First-principles data

Compound  Symmetry  System  Method  Remark  Result
ZnHgSe2  P3m1  -  MACE-MPA-0 (machine-learned potential)  -  volume 27.2 Å³ per atom
Cs2AgBiF6  Fm-3m  -  PBEsol  -  volume 20.2 Å³ per atom
BiSbO2Te2  Cmmm  1.5 GPa  PBE+D4  -  density of states within about 0.2 eV of the Fermi level 0.352 states/eV per atom
MoWSe6  P4/mmm  -  PBEsol  -  volume 29.2 Å³ per atom
Zr3CN  R3c  +2% isotropic strain within the (0001) plane  PBEsol  -  volume 15.0 Å³ per atom
AlGaAsSb  Pmm2  -  LDA  without LO-TO splitting  highest zone-center phonon frequency 351 cm⁻¹
AlV4C3 MAX phase  -  +1.5% isotropic strain within the (0001) plane  PBEsol  -  density of states within about 0.4 eV of the Fermi level 0.455 states/eV per atom
In3P2Sb  P3m1  -2% biaxial strain in the (0001) plane  LDA  -  volume 27.1 Å³ per atom
VCr2AlO6  R3  -2% biaxial strain in the (0001) plane  SevenNet-0+D3(BJ) (machine-learned potential)  not the ground state  volume 9.8 Å³ per atom
antiperovskite SnCa3O  -  -  PBEsol  without LO-TO splitting  highest zone-center phonon frequency 298 cm⁻¹
TaVMoO8  Cm  -2.25% biaxial strain in the (010) plane  PBEsol  -  volume 12.8 Å³ per atom
Cu2AgNi  I-4m2  uniaxial strain ε = -1.2% along [110]  PBEsol  -  density of states within about 0.2 eV of the Fermi level 0.472 states/eV per atom; mean Fermi velocity 5.842 10⁵ m/s; energy relative to the unstrained cell 0.928 meV/atom; uniaxial stress, positive in tension -1.948 GPa